Computed values

Ti6GaSb2 [P-62m] by r2SCAN meta-GGA => ⟨q_Bader⟩(Ti) 0.99 e, ⟨q_Bader⟩(Ga) -2.15 e, ⟨q_Bader⟩(Sb) -1.89 e